| crystal | symmetry | system | functional | remark | result | experiment |
|---|---|---|---|---|---|---|
| cubic iron hafnium oxide Fe₂HfO₄ | Fd3̄m | - | PBE | - | density 6.972 g/cm³; mean distance to the nearest neighbour 2.027 Å; lattice constant a 8.771 Å; mean distance from the Hf site to its 4 nearest neighbours 1.979 Å | - |
| hexagonal tin oxide SnO₂ | P6₃/mmc | - | SevenNet-l3i5 (machine-learned potential) | - | formation energy -1.21 eV per atom | SnO2 (tetragonal, P42/mnm): formation enthalpy = -580.7 kJ/mol, or -2.006 eV/atom (298 K) |
| orthorhombic Mg-Mn-Ir compound MgMn₅Ir₂ | Amm2 | - | MACE-MPA-0 (machine-learned potential) | - | lowest optical phonon at the zone centre (negative if imaginary) 67.20 cm⁻¹ | - |
| HgZnSSe | R3m | -1.2% uniaxial strain along [0001] | PBEsol | - | lattice constant a 4.050 Å; lattice constant c 20.04 Å; density 6.598 g/cm³; mean distance to the nearest neighbour 2.439 Å; shortest distance from Se to its first shell of neighbours 2.423 Å; longest distance from Se to its first shell of neighbours 2.606 Å | - |
| Cu2CdTiSe4 | I-42m | - | SevenNet-l3i5 (machine-learned potential) | - | formation energy -0.56 eV per atom | - |
| Ba2ZrTiO6 | Fm-3m | started as R3m | WC | - | formation energy -3.45 eV per atom | - |
| rhombohedral ZrVCSi | R3m | - | r2SCAN+D3(BJ) | - | density of states within about 0.2 eV of the Fermi level 0.484 states/eV per atom; mean Fermi velocity 3.627 10⁵ m/s; spin polarisation near the Fermi level -2.25 %; largest spin moment on one atom 0.628 μB | - |
| orthorhombic tungsten chromium oxide WCrO₄ | Cmmm | - | PBE | - | net magnetic moment 0.00 μB per atom | - |
| GeSi2O6 | C222 | +0.75% biaxial strain in the (001) plane | rigid-ion Morse (force field) | - | volume 15.0 Å³ per atom | - |
| hexagonal molybdenum nitride MoN | P6₃mc | - | r2SCAN+rVV10 | - | calculated band gap 0.00 eV | MoN (B1, Fm-3m): band gap = 0 eV (a metal, no gap) |
| orthorhombic lithium aluminum lead oxide LiAlPb₂O₆ | Pmm2 | - | SCAN | doubtful: it includes the strain energy of another functional's geometry | formation energy -1.47 eV per atom | - |
| tetragonal tantalum molybdenum carbide Ta₂MoC₃ | I4/mmm | -1% strain applied along the [100] axis | PET-OMat-S (machine-learned potential) | - | volume 10.9 Å³ per atom | - |
| monoclinic ordered W₀.₅Mo₀.₅S₁.₇₅Se₀.₂₅ | Pm | -2% strain applied along the [010] axis | WC | - | hole mass (harmonic mean over directions) 0.744 m_e | - |
| rhombohedral scandium yttrium titanium oxide ScYTi₂O₆ | R32 | at p = 4.5 GPa | WC | - | density of states within about 0.2 eV of the Fermi level 0.424 states/eV per atom; spin polarisation near the Fermi level 62.62 %; largest spin moment on one atom 0.578 μB | - |
| orthorhombic nickel silicide Ni₅Si₃ | Cmmm | - | MACE-MPA-0 (machine-learned potential) | - | lowest optical phonon at the zone centre (negative if imaginary) -35.93 cm⁻¹ | - |
| Au | Fm-3m | +1.6% uniaxial strain along [001], other dimensions held | PBEsol | - | density of states within about 0.2 eV of the Fermi level 0.288 states/eV per atom; mean Fermi velocity 13.29 10⁵ m/s; energy relative to the unstrained cell 2.441 meV/atom; uniaxial stress, positive in tension 2.875 GPa | - |
| BaCd2Sb2 | P-3m1 | - | CHGNet 0.3.0 (machine-learned potential) | - | volume 33.7 Å³ per atom | - |
| cubic BaCdMgTeO₆ | F4̄3m | - | PBEsol | - | formation energy -1.86 eV per atom | - |
| GaAlAsSb | P3m1 | -1% biaxial strain in the (0001) plane | LDA | - | hole mass (harmonic mean over directions) 0.140 m_e; energy relative to the unstrained cell 2.396 meV/atom; mean in-plane stress, positive in tension -1.541 GPa | - |
| trigonal SnSi₅Ge₆ | P3m1 | - | GFN1-xTB (tight binding) | without LO-TO splitting | highest zone-center phonon frequency 347 cm⁻¹ | - |
| monoclinic In₄Ga₂P₃Sb₂As | Cm | - | PBEsol | - | volume 26.7 Å³ per atom | - |
| trigonal ordered W₀.₅Mo₀.₅Se₀.₅TeS₀.₅ | P3m1 | - | PBEsol | doubtful | mean electron effective mass 0.53 electron masses | - |
| orthorhombic calcium cobalt gallium oxide Ca₂CoGaO₅ | Ima2 | - | r2SCAN | - | largest spin moment on one atom 2.880 μB | - |
| monoclinic ordered Na₀.₅Li₀.₅C | C2/c | -0.75% biaxial strain parallel to (001) | PBE | - | lattice constant a 6.392 Å; lattice constant b 6.149 Å; lattice constant c 6.167 Å; density 1.499 g/cm³; mean distance to the nearest neighbour 1.816 Å; shortest distance from Li to its first shell of neighbours 2.204 Å | - |
| MoNiGe4 | R-3m | - | LAK | doubtful: it includes the strain energy of another functional's geometry | formation energy 0.21 eV per atom | - |
| Ir2Pd | I4/mmm | - | RPBE | - | density of states within about 0.2 eV of the Fermi level 1.329 states/eV per atom | - |
| monoclinic ordered MnS₀.₅Se₀.₅ | P2₁/m | - | PBE | - | net magnetic moment 0.00 μB per atom | - |
| tetragonal Pd-Cu-In compound PdCuIn₄ | I422 | - | MACE-MPA-0 (machine-learned potential) | - | formation energy -0.21 eV per atom | - |
| NaAu2 | Fd-3m | -1.5% biaxial strain in the (001) plane, other dimensions held | PBE | without LO-TO splitting | highest zone-center phonon frequency 205 cm⁻¹ | - |
| Cs4HFI2 | Cmmm | - | PBE0@PBE | - | calculated smallest direct gap 4.836 eV | - |
| cubic Zr-Pd compound ZrPd₅ | F4̄3m | - | PBE | - | density of states within about 0.2 eV of the Fermi level 0.729 states/eV per atom | - |
| NaCl-type SrTe | - | +3% biaxial strain parallel to (001) | SCAN | - | volume 39.6 Å³ per atom | - |